Ge(111):H (1 H per top Ge), etch step (*Ge)GeH3 + HF(g) + H2O(g) → *GeH + GeH3F(g) + H2O(g) (HF breaking the last Ge-Ge back bond, with H2O as the proton's relay), 1.25 nm² cell | r2SCAN+rVV10 | ΔE_ZPE, adsorbed reactant to TS 0.00 eV | change in zero-point energy from the separated reactants to the transition state 0.15 eV | zero-point energy correction to the co-adsorption energy of the two reactant molecules 0.15 eV | ΔZPE of reaction (isolated reactants to isolated products) 0.01 eV
α-cristobalite SiO2(101) with 4.9 single silanols per nm², reaction O-SiH2(NEt2)* + H2 → O-SiH3* + HNEt2 (co-reactant's ligand exchange; following O-H* + SiH2(NEt2)2 → O-SiH2(NEt2)* + HNEt2; the grafted Si is bonded to one O of the surface), 1.63 nm² cell | r2SCAN+rVV10 | change in zero-point energy from the adsorbed initial state to the transition state 0.07 eV | ZPE(TS) − ZPE(separated reactants) 0.10 eV | ZPE correction to the pre-reaction adsorption energy 0.04 eV | ΔZPE (separated reactants → separated products) 0.20 eV
hydroxylated monoclinic HfO2 (-111) with terminal and bridging OH densities of 2.3 and 2.3 nm⁻² respectively, reaction O-GaMe2* + H2O → O-GaMe(OH)* + CH4 (co-reactant's ligand exchange; following O-H* + GaMe3 → O-GaMe2* + CH4; the grafted Ga is bonded to one O and one OH of the surface), 1.31 nm² cell | r2SCAN+rVV10 | change in zero-point energy from the adsorbed initial state to the transition state -0.11 eV | ZPE(TS) − ZPE(separated reactants) 0.01 eV | ZPE correction to the pre-reaction adsorption energy 0.12 eV | ΔZPE (separated reactants → separated products) 0.07 eV
2×1-reconstructed diamond(001) surface, otherwise fully H-terminated, reaction PH2* → PH* + H* (decomposition of an adsorbed fragment; the group's H moves to a surface C atom that is bonded to its site) at the two atoms of one dimer (C-PH2 and bare C), 1.01 nm² cell | r2SCAN+rVV10 | ZPVE correction to the activation barrier -0.09 eV | zero-point vibrational contribution to the energy of reaction 0.07 eV
Si(100)-(2×1), with one OH and one H on each dimer, and every OH on the same side of the row, reaction O-H* + Si2Cl6 → O-Si(SiCl3)Cl2* + HCl (first ligand exchange; SiCl3 = trichlorosilyl), 1.18 nm² cell | r2SCAN+rVV10 | change in zero-point energy from the adsorbed initial state to the transition state -0.02 eV | ZPE(TS) − ZPE(separated reactants) 0.02 eV | ZPE correction to the pre-reaction adsorption energy 0.03 eV | ΔZPE (separated reactants → separated products) -0.10 eV